{"compound": "gas-phase abstraction TaH3Cp2 + NH2 → TaH2Cp2 + NH3", "method": "ωB97X-D3(BJ)", "q_Hirshfeld(Ta) in product 1 [e]": 0.26, "N–H internuclear separation for the new bond in the second-listed product [angstrom]": 1.01, "MBO of the newly formed N–H bond in product 2": 1.00, "Hirshfeld charge on N in the second product [e]": -0.33}
{"compound": "homogeneous gas reaction TaBr₅ + GeH₃ → TaBr₄ + GeH₃Br (abstraction route)", "method": "ωB97X-D3(BJ)", "q_Hirshfeld(Ta) in product 1 [e]": 0.42, "Ge–Br internuclear separation for the new bond in the second-listed product [angstrom]": 2.30, "MBO of the newly formed Ge–Br bond in product 2": 1.01, "Hirshfeld charge on Ge in the second product [e]": 0.30}